Calculated properties

| formula | space group | system | method | net magnetic moment μ [μB/atom] |
|---|---|---|---|---|
| Ba2FeTaO6 (barium iron tantalate) | P4/mmm, tetragonal | P4/mmm ordering, 33% unlike pairs | DFT-HSE06 | 0.50 |